Computed values

Sr₄N₂HBr (R3̄m, rhombohedral) by PBEsol (remark: without LO-TO splitting) => highest zone-center phonon 747 cm-1